DFT results

A surface Hf atom (bonded to 6 O, and to Cl of the adsorbate; 1.1 Å below the adsorbate-free surface's top heavy atom; one of 2 alike) beside intact adsorbed AlCl3 on bare m-HfO₂(001) surface (adsorbed at a surface density of 0.95 × 10¹⁴ per cm²) was studied in r2SCAN+rVV10 (remark: the surface is metastable, as it has a lower form; at best metastable, as a reacted form is lower), where its shortest bond length Hf-O equals 1.96 Å, its longest bond length Hf-O equals 2.51 Å and its bond length Hf-Cl (to the adsorbate) equals 3.06 Å.
A Hf atom (bonded to 4 O, and to Ru of the surface) of intact adsorbed Hf(OtBu)4 on uncovered (0001) face of ruthenium (adsorbed at a surface density of 0.63 × 10¹⁴ per cm²) was studied in r2SCAN+rVV10, where its shortest bond length Hf-O equals 1.94 Å, its longest bond length Hf-O equals 2.17 Å, its bond length Hf-Ru (to the surface) equals 2.59 Å and its height above the adsorbate-free surface's top heavy atom equals 2.4 Å.